Computed values

Within SevenNet-0 (machine-learned potential), AlGaInAs3 (11-20) (space group P3m1) (thickness t = 6.2 Å) is found to have a surface energy of 0.47 J/m².